Calculated properties

| Formula | Space group | Case | Theory | Remark | Result |
|---|---|---|---|---|---|
| ZrAuGaSn | Pmmm | Tl substituting for Ga, 1 in 8 | r2SCAN-L | doubtful: it includes the strain energy of another functional's geometry | substitution energy 0.93 eV |
| HfTaC₂ | P4/nmm | (110) face, slab thickness = 4.5 Å | r²SCAN | - | E_surf 1.93 J/m² |
| La₃Cr₂N₆ | I4/mmm | (101) face, slab thickness = 7.5 Å | PBEsol | - | E_surf 1.21 J/m² |
| Sr2PtAuN | P4/mmm | neutral N vacancy, 30-atom cell, from the pure elements | PET-OMat-S (machine-learned potential) | - | energy of formation 1.53 eV |